Simulation summary

AuThSi (space group P-6m2), isolated Cu solute atom by r2SCAN (remark: it replaces Au; with a chemical potential of -1.08 eV for the replaced atom) -> enthalpy of solution from the pure element -0.51 eV
epsilon-SnCu3 (space group Pmmn), isolated Mo solute atom by r2SCAN (remark: it replaces Cu; with a chemical potential of 0.0 eV for the replaced atom) -> enthalpy of solution from the pure element 1.53 eV
Sb4Te3 (space group R-3m), isolated Al solute atom by r2SCAN+rVV10 (remark: it replaces Sb; with a chemical potential of 0.0 eV for the replaced atom) -> enthalpy of solution from the pure element -0.62 eV
triclinic Al11Mn4, isolated Mo solute atom by r2SCAN (remark: it replaces Mn; with a chemical potential of -0.59 eV for the replaced atom) -> enthalpy of solution from the pure element -0.76 eV
CsCl-type RuSi, isolated P solute atom by r2SCAN (remark: it replaces Si; with a chemical potential of -1.3 eV for the replaced atom) -> enthalpy of solution from the pure element -0.21 eV
hexagonal TaSi2, isolated Ga solute atom by r2SCAN (remark: it replaces Si; with a chemical potential of -0.22 eV for the replaced atom) -> enthalpy of solution from the pure element 0.08 eV
NbP (space group I4_1md), isolated Bi solute atom by r2SCAN (remark: it replaces P; with a chemical potential of -1.6 eV for the replaced atom) -> enthalpy of solution from the pure element 2.39 eV
Pd2Si (space group P-62m), dilute Ge solute by r2SCAN (remark: it replaces Si; with a chemical potential of -1.28 eV for the replaced atom) -> enthalpy of solution from the pure element -0.91 eV